Calculated properties

hydrolytic scission of the Si–N linkage of SiF$_{3}$-NHSiH$_{3}$, a molecular model of silicon nitride, facilitated by F⁻ in aqueous medium, microsolvated by 3 extra waters, 1 mol/L etchant, associative route
functional: ωB97M-V/SMD//B3LYP-D4
remark: this method missed its lab check
ΔG(INT3, adduct) vs. separated reactants at 25 °C: -57.9 kJ/mol
Gibbs free energy change at 25 °C on going from the separated reactants to transition state 4 (breaking of the Si-F bond): 14.8 kJ/mol
Gibbs free energy of the fourth intermediate (adduct) relative to the separated reactants at 25 °C: -18.7 kJ/mol
Gibbs energy of the fifth transition state relative to the separated reactants (Si-O forms, 25 °C): 0.5 kJ/mol
ΔG(INT5, adduct) at 25 °C relative to separated reactants: -24.4 kJ/mol
Gibbs energy of the sixth transition state relative to the separated reactants (Si-N breaks and H transfer, 25 °C): -13.5 kJ/mol

Li2RhAl (space group F-43m)
functional: LAK
remark: not checked against measurements
Sharvin conductance per unit area through the (001) plane: 0.814 ×10¹⁵ S/m²
Sharvin conductance per unit area through the (110) plane: 0.769 ×10¹⁵ S/m²
Sharvin conductance per unit area through the (111) plane: 0.776 ×10¹⁵ S/m²
orientation-averaged ballistic conductance per unit area: 0.790 ×10¹⁵ S/m²

one K atom on free-standing graphene with a divacancy whose 4 rim atoms are replaced by N and O in turn
functional: HSE06+rVV10 on r²SCAN+rVV10 geometries
remark: the same calculation in r2SCAN+rVV10 missed its lab check
binding energy at the most stable site, relative to the free atom (positive = bound): 2.62 eV
lowest-energy-site energy with respect to an adatom on the pristine monolayer: -1.28 eV

TiN(001)/m-HfO$_{2}$(010)/TiN(001) stack with 3.7 extra O atoms per nm², N atom (bonded to 5 Ti at 2.08 to 2.19 Å; 2.9 Å from the defect's centre; in the electrode's outer plane) at F on N's site (in the electrode's outer plane) in a stack
functional: LAK ΔSCF on r²SCAN geometries
remark: atoms' shifts narrowly missed their lab check; one small model of the interface
N 1s core-level binding energy referenced to E$_{F}$ and calibrated against one experimental peak: 396.34 eV
N 1s core-level shift (CLS) referenced to the mean binding energy within the electrode in the absence of the defect: -0.76 eV

O-site vacancy at the (010)-plane 180° domain wall in Pca2₁ orthorhombic ZrO$_{2}$, DW: locally Pbca (tetragonal pattern inverted, polar layers in register), charge: +2, defect position in nonpolar parent cell: (0.25, 0.25, 0.25), site: 4-fold O, DW area per defect: 54 Å²
functional: r²SCAN on r²SCAN+rVV10 geometries
remark: not checked against measurements; uncorrected for its images' field, which can attract the wall
energy of attraction between the defect and the domain wall (negative if they repel): 0.000 eV
energy difference between the two domains (absolute value): 0.000 eV

ZnEt2 adsorbed on GaN(0001), with OH on three in four of the top Ga atoms and H2O on the rest, coverage 0.95 per nm², intact
functional: r²SCAN+rVV10
remark: the slab has an unscreened polarization field; the surface is metastable, as it has a lower form
Q$_{Bader}$(adsorbate), net: 0.04 e
adsorbate-induced shift of the vacuum level: 0.44 eV

CuAu-type In$_{0.5}$Ga$_{0.5}$As, $\mathrm{V_{Ga}}$ defect, ordered alloy, ground-state structure in each charge state
functional: HSE06
remark: not checked against measurements
ε(-2/-3) − E$_{VBM}$ at ΔV/V = -1.5% (hydrostatic): 0.527 eV
Fermi level above E$_{V}$ at which the stable charge state changes between -2 and -3, with -2% biaxial strain in the (001) plane: 0.440 eV
defect level E(-2/-3) − E$_{v}$ in the most stable orientation, uniaxially stressed to -1% strain along [100] in the tetragonal setting: 0.480 eV
defect level E(-2/-3) − E$_{v}$ in the most stable orientation, uniaxially stressed to +1% strain along [100] in the tetragonal setting: 0.529 eV

CuAl$_{2}$ (space group #140), magnesium diffusion via vacancies, at an Al lattice site with a paired Al vacancy, rich limits bounded by the pure elements or by spontaneously forming vacancies, no competing compounds included
functional: optB86b-vdW on r²SCAN geometries
remark: the same calculation in r2SCAN missed its lab check; an upper bound; diffusion in real samples may be far faster
Cu-rich activation energy for diffusion via equilibrium vacancies: 1.60 eV
Al-rich activation energy for diffusion via equilibrium vacancies: 1.84 eV